{"formula": "defect complex of an oxygen vacancy and an added nitrogen atom near the a-Al2O3/a-InGaZn4O7 heterointerface", "case": "in the amorphous InGaZn4O7, 1.0 Å away from interface 1", "xc": "HSE06", "remark": "one site in one model; a lower structure may be missing; includes a wider rearrangement of the stack; not checked against measurements", "passivation energy with respect to molecular N2 for E_F at midgap of amorphous InGaZn4O7 (exothermic < 0) [eV]": 2.46, "ΔE_pass for NH3 → passivated defect + 3/2 H2, E_F at midgap of a-InGaZn4O7 (negative = exothermic) [eV]": 3.57}